First-principles data

At the r2SCAN+rVV10 level, Ti3NbSe8 (R-3m) shows a Ti 3d projected DOS at the Fermi level (states/eV per Ti atom) of 0.79, a Nb 4d projected DOS at the Fermi level (states/eV per Nb atom) of 1.33 and a Se 4p projected DOS at the Fermi level (states/eV per Se atom) of 0.17.
At the r2SCAN level, Nb2O(PO4)2 (Cmce) shows a P–O nearest-neighbor distance of 1.49 angstrom and a Nb–O nearest-neighbor distance of 1.88 angstrom.
According to r2SCAN, TlHoF6 (R-3) has an effective mass of electrons of 0.84 m_0.
According to r2SCAN, CeCoAl (C2/m) has an EFG V_zz (Co) of 17.4 ×10²¹ V/m², a η_Q(Co) of 0.05, a Co quadrupolar coupling constant C_Q (absolute value) of 177 MHz, a Co NQR frequency ν_NQR (highest line) of 37.9 MHz, an EFG V_zz (Al) of 2.01 ×10²¹ V/m² and a η_Q(Al) of 0.82.
According to r2SCAN, Pd3Au2Bi (Cmmm) has a small-sphere absorption in water over the 400–700 nm range of 14 μm²/μm³ and a small-sphere absorption in water over the 700–1350 nm range of 4.4 μm²/μm³.
At the r2SCAN level, Sc3Pd2Ge4 (C2/m) shows an interband imaginary permittivity ε″ at 3 eV of 14 and an interband imaginary permittivity ε″ at 5 eV of 10.
According to r2SCAN, ordered TiIrCuGa0.5Al0.5 (P-4m2) has a plasma energy of 3.82 eV, a root mean square (RMS) electron velocity on the Fermi surface of 3.07 ×10⁵ m/s, an interconnect figure of merit ρλ of 10.9 ×10⁻¹⁶ Ω m², a lowest Drude plasma frequency of 3.80 eV, a largest principal value of ω_p of 3.87 eV and a best-axis ρλ of 10.7 ×10⁻¹⁶ Ω m².
At the r2SCAN+rVV10 level, BaSc2Bi2O (P4/mmm) shows a R at λ = 450 nm of 39 %, a R at λ = 550 nm of 37 %, a R at λ = 633 nm of 36 % and a R at λ = 650 nm of 35 %.
According to r2SCAN, Li2BiIrO6 (R3) has a Bi 6s electron count per atom (filled states) of 1.3, an occupied Bi 6s band centre relative to the VBM of -9.20 eV, a Bi 6p electron count per atom (filled states) of 1.2, an occupied Bi 6p band centre relative to the VBM of -5.20 eV, an Ir 5d electron count per atom (filled states) of 6.1 and an occupied Ir 5d band centre relative to the VBM of -5.03 eV.
According to r2SCAN+rVV10, Y8AuTe4Se3 (R-3m) has an Y 4d electron count per atom (filled states) of 2.2, an E_F-referenced center of mass of the occupied Y 4d partial DOS of -3.18 eV, an Au 5d electron count per atom (filled states) of 9.4, an E_F-referenced center of mass of the occupied Au 5d partial DOS of -5.46 eV, a Te 5s electron count per atom (filled states) of 1.6 and an E_F-referenced center of mass of the occupied Te 5s partial DOS of -12.68 eV.
At the r2SCAN level, MgPt2Zn (Cmmm) shows a small-sphere absorption in water over the 400–700 nm range of 20 μm²/μm³ and a small-sphere absorption in water over the 700–1350 nm range of 5.5 μm²/μm³.
According to r2SCAN, Mg2RuB6 (Pbam) has an E_f of -0.27 eV atom⁻¹.
At the r2SCAN level, Ta2NiGe (P21/m) shows a CIELAB lightness L* of 75, a CIE a* of 1, a CIELAB b* (+ yellow, − blue) of 3 and a CIELAB chroma C* of 3.
According to r2SCAN, Ni2Rh9Ir (P4/mmm) has a calculated band gap with SOC of 0.00 eV.
According to r2SCAN+rVV10, ordered La3AsSe1.5S0.5 (C2/m) has an average Bader volume per La atom of 23.2 Å3, an average Bader volume per As atom of 34.1 Å3, an average Bader volume per Se atom of 33.5 Å3 and an average Bader volume per S atom of 29.3 Å3.
According to r2SCAN+rVV10 shifted to the HSE06 gap, InSbSe3 (Cmc21) has a zero-frequency electronic refractive index of 3.58, a high-frequency dielectric constant of 12.8, an index of refraction at 589 nm of 3.79, a long-wavelength birefringence of 0.146, an optical anisotropy Δn (589 nm) of 0.715 and a photon energy at which the direct absorption coefficient reaches 1 μm⁻¹ of 1.44 eV.
At the r2SCAN+U shifted to the HSE06 gap level, NaYCoWO6 (P21) shows a zero-frequency electronic refractive index of 2.12, a high-frequency dielectric constant of 4.48, an index of refraction at 589 nm of 2.18, a long-wavelength birefringence of 0.060, an optical anisotropy Δn (589 nm) of 0.073 and an Abbe coefficient of 22.
According to r2SCAN, Ti6AuAl5 (P2/m) has an Au–Al nearest-neighbor distance of 2.74 angstrom, a shortest Ti–Ti distance of 2.76 angstrom and a shortest Al–Al distance of 2.78 angstrom.
According to r2SCAN, Hf3Ru2 (P4/mmm) has a CIELAB lightness L* of 77, a CIE a* of -2, a CIELAB b* (+ yellow, − blue) of 4 and a CIELAB chroma C* of 5.
At the r2SCAN level, Sr2Pt4GaSb3 (P-4m2) shows an E_f of -0.88 eV atom⁻¹.
At the r2SCAN level, Ti3Zn2Al (P4/mmm) shows an incompressibility of 116 GPa.
According to r2SCAN+rVV10, C6H14N4O6Zn (P-1) has a N 2p electron count per atom (filled states) of 4.2, an occupied N 2p band centre relative to the VBM of -4.81 eV, a H 1s electron count per atom (filled states) of 0.5 and an occupied H 1s band centre relative to the VBM of -5.75 eV.
At the r2SCAN level, SrGaNbO5 (C2/c) shows a Ga 4s electron count per atom (filled states) of 0.5, an occupied Ga 4s band centre relative to the VBM of -5.36 eV, a Ga 4p electron count per atom (filled states) of 0.8, an occupied Ga 4p band centre relative to the VBM of -3.08 eV, a Nb 4d electron count per atom (filled states) of 2.5 and an occupied Nb 4d band centre relative to the VBM of -3.38 eV.
At the r2SCAN level, Ba2Sr3Ca4 (C2/m) shows an incompressibility of 13 GPa.